Computed values

We ran rev-vdW-DF2 on Te6As7P (space group Pm) and found that its enthalpy of formation is 0.04 eV atom⁻¹.

When monoclinic ordered Hf$_{0.5}$Ti$_{0.5}$Ni (space group No. 11) is calculated with MACE-MPA-0 (machine-learned potential), the enthalpy of formation is -0.45 eV atom⁻¹.